DFT results

clean (0001) surface of ruthenium, Co atom (bonded to 4 C and Co, and to 2 Ru of the surface; one of 2 alike) of intact adsorbed dicobalt hexacarbonyl tert-butylacetylene, adsorbed at a surface density of 0.63 × 10¹⁴ per cm² by r2SCAN ΔSCF on r2SCAN+rVV10 geometries (remark: its lab check passed, but had no case like this; partly dissociated, with a bond stretched by over 18%; its calibration, in a metal, may not carry over; less sure for a transition metal in a compound) => Co 2p3/2 BE (vs. EF, one-point calibration to experiment) 779.20 eV
bare α-Al2O3(0001), Co atom (in C11H10Co2O5; bonded to 4 C and Co, and to O of the surface) of the adsorbed product of the step CCTBA → CO* + C11H10Co2O5* (CCTBA dissociates at its Co-C bond), coverage 0.73 per nm² by r2SCAN ΔSCF on r2SCAN+rVV10 geometries (remark: its lab check passed, but had no case like this; its calibration, in a metal, may not carry over; the product may have lower forms; less sure for a transition metal in a compound) => EB(Co 2p3/2) (adsorbate-free surface E_vac = 0, calibrated to one experimental line) 785.53 eV
clean (0001) surface of cobalt, surface Co atom (bonded to 9 Co, and to C and O of the adsorbate; 0.1 Å above the adsorbate-free surface's top heavy atom) beside intact adsorbed acetone, adsorbed at a surface density of 1.19 × 10¹⁴ per cm² by r2SCAN ΔSCF on r2SCAN+rVV10 geometries (remark: its calibration, in a metal, may not carry over; about the mean of a spin-split line) => Co 2p3/2 BE (vs. EF, one-point calibration to experiment) 778.40 eV
Ir(111), with a quarter layer of O in fcc hollows (2×2), Co atom (bonded to 3 C and N, and to 2 Ir of the surface) of intact adsorbed Co(CO)3(NO), coverage 0.98 per nm² by r2SCAN ΔSCF on r2SCAN+rVV10 geometries (remark: its lab check passed, but had no case like this; partly dissociated, with a bond stretched by over 18%; its calibration, in a metal, may not carry over; at best metastable, as a reacted form is lower; less sure for a transition metal in a compound) => Co 2p3/2 BE (vs. EF, one-point calibration to experiment) 779.47 eV
bare CoSi2(111), ending in a Si-Co-Si trilayer, surface Co atom (bonded to 7 Si, and to O and Ru of the adsorbate; 0.7 Å below the adsorbate-free surface's top heavy atom) beside reacted RuO4 (split into O3Ru (on Co and Si) and O (on Co and Si)), coverage 0.91 per nm² by RPBE ΔSCF on r2SCAN+rVV10 geometries (remark: its lab check passed, but had no case like this; its calibration, in a metal, may not carry over; other products may be lower) => Co 2p3/2 BE (vs. EF, one-point calibration to experiment) 778.13 eV